{"compound": "Al2Cl8Pd", "space_group": "P21/c", "method": "r²SCAN+rVV10", "bulk over shear modulus": 2.27, "longitudinal sound speed [km/s]": 2.63, "transverse sound speed [km/s]": 1.38, "mean sound speed [km/s]": 1.55, "Debye temperature [K]": 154, "minimum lattice thermal conductivity [W/(m K)]": 0.34}
{"compound": "Nb7Au", "space_group": "P4/mmm", "method": "DFT-r2SCAN", "remark": "metallic, and in good metals electrons carry most of the heat", "bulk over shear modulus": 3.82, "longitudinal sound speed [km/s]": 5.00, "transverse sound speed [km/s]": 2.20, "mean sound speed [km/s]": 2.48, "Debye temperature [K]": 283, "minimum lattice thermal conductivity [W/(m K)]": 0.76}
{"compound": "Cu3GaY4", "space_group": "R-3m", "method": "DFT-r2SCAN", "remark": "metallic, and in good metals electrons carry most of the heat", "bulk over shear modulus": 2.16, "longitudinal sound speed [km/s]": 4.44, "transverse sound speed [km/s]": 2.38, "mean sound speed [km/s]": 2.65, "Debye temperature [K]": 285, "minimum lattice thermal conductivity [W/(m K)]": 0.67}
{"compound": "Ta5NbMn4", "space_group": "P4/mmm", "method": "DFT-r2SCAN", "remark": "metallic, and in good metals electrons carry most of the heat", "bulk over shear modulus": 2.25, "longitudinal sound speed [km/s]": 5.27, "transverse sound speed [km/s]": 2.78, "mean sound speed [km/s]": 3.11, "Debye temperature [K]": 376, "minimum lattice thermal conductivity [W/(m K)]": 0.99}